Calculated properties

- α-cristobalite SiO2(101) at a single-silanol coverage of 4.9 groups/nm², etch step (*O)3Si(OH) + H3PO4(g) → (*O)2Si(OH)(OPO(OH)2) + *OH (H3PO4 breaking the Si-O back bond), 1.63 nm² cell: rev-vdW-DF2//r2SCAN+rVV10 (remark: not checked against measurements) reactant adsorption energy (negative if bound) -1.24 eV, product energy relative to the separated reactants 0.08 eV, E(product) − E(separated reactants) at the best site found -0.71 eV
- gaseous InMe(iPr)⁺, singlet, cation of: isopropyl(methyl)indium: ωB97X-D3(BJ) minimum In–C distance between central atom and ligand 2.088 Å, maximum In–C distance (central atom to ligand) 2.120 Å, angle subtended at In by two C atoms 179 °
- InGaZnO4 (amorphous), O atom (bonded to 1 In, 1 Ga and 1 Zn; to 1 In, 1 Ga and 2 Zn without the defect; 3.01 Å from the defect) at interstitial H (charge -1; as H on metal; nearest metals Ga at 1.6 Å, Zn at 1.8 Å, Zn at 2.9 Å, Zn at 3.2 Å and Zn at 3.3 Å): r²SCAN (remark: not checked against measurements; a learned potential made the glass; the structure isn't a minimum in HSE06; usually not the lowest form at this charge; without the cell's charged background, about 0.2 eV higher per unit of positive charge; with the core hole its sign may differ) initial-state contribution to the O 1s binding energy shift from the average over O atoms in the defect-free film 0.21 eV, initial-state oxygen 1s core-electron binding energy minus that of the same atom without the defect -0.58 eV
- reaction Ir(MeCp)(cod)* + H* → Ir(cod)* + MeCpH* on Ir(111), MeCpH: 1-methylcyclopentadiene, cod: 1,5-cyclooctadiene: harmonic transition-state theory on RPBE//rev-vdW-DF2 (remark: the saddle is only one stage's, and another may be higher; DFT didn't follow the whole path) 200 °C forward rate constant per site at unit coverages, log10(k/s⁻¹) 2.9, 300 °C forward rate constant per site at unit coverages, log10(k/s⁻¹) 4.5, 400 °C forward rate constant per site at unit coverages, log10(k/s⁻¹) 5.7, log10 of the backward rate constant in site⁻¹ s⁻¹ at 300 °C and unit coverages -8.5
- electron-induced heterolytic cleavage CFClI → CFI⁺ + Cl⁻ in the gas phase: CCSD(T)//ωB97X-D3(BJ) (remark: not checked against measurements) thermochemical threshold Eth(0 K) 8.41 eV
- the gas-phase ion-pair formation e⁻ + GeF2(NH2)2 → GeF2(NH2)⁺ + NH2⁻ + e⁻: CCSD(T)//ωB97X-D3(BJ) (remark: not checked against measurements) thermochemical threshold Eth(0 K) 11.62 eV
- the gas-phase ligand exchange AlH(CH3)2 + Al(C2H5)3 → Al(C2H5)(CH3)2 + AlH(C2H5)2: PBE0-D3(BJ)//ωB97X-D3(BJ) (remark: not checked against measurements) ΔH_rxn at 298 K 0.1 kJ/mol
- pristine (001) facet of monoclinic-phase WO3, ordered monolayer of the alcohol C18H38O (R-OH → RO* + H*, R = octadecyl, H* on a surface anion), 3.69 molecules per nm², 2 per cell: BEEF-vdW on rev-vdW-DF2 geometries (remark: this kind of calculation missed its lab check; such changes were mostly too negative; protons moved, so the layer isn't quite the equation's product) Φ_coated − Φ_uncoated (step in E_vac at zero band bending) -1.79 eV
- gaseous Rh(OAc)⁻, quartet, anion of: (acetato)rhodium: ωB97X-D3(BJ) (remark: a ground state's spin is unsure) Rh Hirshfeld charge -0.33 e, Hirshfeld charge on the acetato ligand -0.67 e, Hirshfeld spin population on the Rh atom 2.88, Hirshfeld spin population on the acetato ligand 0.12
- the gas-phase dissociative ionization e⁻ + TaCl4(OSiH3) → TaCl3(OSiH3) + Cl⁺ + 2 e⁻: B2GP-PLYP-D3(BJ)//ωB97X-D3(BJ) (remark: not checked against measurements) thermochemical threshold Eth(0 K) 16.85 eV
- clean W(110) surface, trichloro(propyl)silane adsorbed, 1.13 nm² cell: optB88-vdW//r2SCAN+rVV10 (remark: not checked against measurements) energy of molecular adsorption, with negative values meaning bound -0.89 eV
- monoclinic HfO2 (P21/c) alloyed with Sc and Nb at 12.5% and 12.5% of the metal sites, respectively, stress-free, one quasi-random Hf24Sc4Nb4O64 cell: HSE06 (remark: not checked against measurements) orientationally averaged ε∞ 4.43